Calculated properties

Within DD-PBE0 on HSE06 geometries, a B atom occupying a C lattice site next to a H interstitial defect (B_C–H_i) in zinc blende SiC (3C polytype, charge +1, spin 1/2, about C2v symmetry, nucleus: Si with 4 C at 1.88 to 1.90 Å, 4.78 Å from the atom with the most spin, mean of 2 alike) (remark: probably depends on the cell's size; the isotropic part lacks core polarization) is found to have a Si-29 contact hyperfine constant of 4.19 MHz and an anisotropic HF interaction constant b for ²⁹Si (defined by A∥ = a + 2b) of -2.22 MHz.
Within transition-state theory with Eckart tunneling on PW6B95-D3(BJ)//ωB97X-D3(BJ), the protolytic elimination of HCl from WOCl3F + HF to form WOCl2F2 in the gas phase (remark: the same calculation in ωB97M-V missed its lab check on rates) is found to have a log₁₀[k_∞(100 °C)/(cm³ molec⁻¹ s⁻¹)] of -17.3, a log₁₀[k_∞(200 °C)/(cm³ molec⁻¹ s⁻¹)] of -16.5, a log₁₀[k_∞(300 °C)/(cm³ molec⁻¹ s⁻¹)] of -15.9 and a log₁₀[k_∞(400 °C)/(cm³ molec⁻¹ s⁻¹)] of -15.5.
the reaction Ni(tmeda)Cl2* → Ni(tmeda)Cl* + Cl* on Ni/Si-terminated NiSi(111) precovered with 5.2 CH3 per nm² (1.54 nm² cell, tmeda: tetramethylethylenediamine) was studied in r2SCAN+rVV10//rev-vdW-DF2 (remark: the same calculation in rev-vdW-DF2 missed its lab check on clean surfaces' barriers; DFT didn't follow the whole path; may be bound too weakly, as this method favours another spin; it binds differently on the clean surface), where its difference in gas-referenced transition-state energy between the covered and clean surfaces (covered − clean) equals 2.65 eV.
the reaction Si3H8* → SiH3SiH2SiH2* + H* on Si-terminated TaSi2(10-12) precovered with 6.5 I per nm² (1.53 nm² cell) was studied in RPBE//rev-vdW-DF2 (remark: the surface itself rearranges; an adsorbed state may be short-lived; it may split as it lands; the search may have missed a lower arrangement of the layer; the barrier may be far too high, as the top wasn't joined to the reactant; no saddle, as the path falls straight to the products; further bonds break past the saddle; the reactant is unbound in this method, so this means little), where its E_a along the proposed path (from the adsorbed reactant) equals 3.00 eV.
the elementary step Si2Cl6* → SiCl2SiCl3* + Cl* over Co/Si-terminated CoSi(100) with 20.5 Co adatoms per nm² (slab cell with a surface area of 1.17 nm²) was studied in harmonic transition-state theory on RPBE//rev-vdW-DF2 (remark: may be too fast, as any rise to the separated fragments isn't counted; further bonds break past the saddle), where its log10 of the reaction probability per incident gas molecule at 300 °C equals -15.8.
A Nb atom occupying an Al lattice site (NbAl) in ordered Ga0.875Al0.125As (F-43m) (ordered alloy) was studied in HSE06, where its emission FWHM at 300 K for electron capture in charge state +1 equals 0.18 eV.
Within HSE06 ΔSCF, a Hf atom (bonded to 4 O at 1.95 to 2.16 Å and 1 N at 2.04 Å; 0.4 Å into the amorphous HfO2 from the SiO2/HfO2 interface nearest the channel's lower face) in a stack of HfO2 on Si(001) with a nitrided SiO2 interfacial layer (remark: atoms' shifts narrowly missed their lab check; one small model of the interface; a final state kept from drawing electrons into an empty level; the frozen core made Hf's shifts 21% too large in test molecules) is found to have a Hf 4f CLS vs. mean BE inside a-HfO2 of -0.65 eV.
A Zn atom occupying an Al lattice site next to a vacant Al site (ZnAl–VAl) in wurtzite AlN (charge -1, spin 3/2, about Cs symmetry, nucleus: N with 3 Al at 1.86 to 1.89 Å, 3.49 Å from the atom with the most spin, mean of 2 alike) was studied in PBEsol on HSE06 geometries, where its isotropic part of the nitrogen-14 hyperfine tensor equals 7.03 MHz, its axial part b of the ¹⁴N hyperfine interaction (A∥ = a_iso + 2b) equals 9.56 MHz, its ¹⁴N nuclear quadrupole coupling constant equals 4.10 MHz and its site spin magnetisation (Voronoi-cell integration) equals 0.641 electrons.
the reaction Al(CH3CH(CH2)CH3)(MeCp)* → Al(CH3CH(CH2)CH3)* + (MeCp)* on Al-terminated D023-ZrAl3(110) was studied in optB88-vdW//rev-vdW-DF2 (remark: this method puts whole depositions too far uphill), where its reaction energy at infinite separation of the adsorbed species equals -0.23 eV.
gaseous RuCl2(OH) (name: dichloro(hydroxo)ruthenium) was studied in binary-encounter-Bethe (BEB) theory on G0W0 levels//ωB97X-D3(BJ) (remark: not checked against measurements; a ground state's spin is unsure), where its maximum of the total ionization cross section σ_ion(E) for electron collisions equals 14.3 Å² and its electron energy at the peak of the ionisation cross section equals 76 eV.
Within r2SCAN, interstitial H in amorphous In2O3 (in cells of 150 atoms) (charge -1, as a hydroxyl whose O is bonded to In at 2.23 Å, In at 2.27 Å, In at 2.31 Å, with the next O 1.97 Å from H) (remark: a learned potential made the glass; this method's wavenumbers just missed their lab check) is found to have a calculated harmonic O-H stretch frequency of 3605 cm⁻¹, an oxygen–hydrogen bond length of 0.970 angstrom and a net atomic charge of H from Bader analysis of 0.57 e.
a single Fe atom adsorbed on the pristine β-Si3N4(0001) surface was studied in transition-state theory on r2SCAN+rVV10 (remark: this method missed its lab check on barriers; the surface is metastable, as it has a lower form), where its hop frequency per pathway in the easiest direction at 25 °C equals 1.6e-16 s⁻¹, its hop frequency per pathway in the easiest direction at 100 °C equals 8.1e-11 s⁻¹, its hop frequency per pathway in the easiest direction at 250 °C equals 0.00025 s⁻¹ and its hop frequency per pathway in the easiest direction at 400 °C equals 1.0 s⁻¹.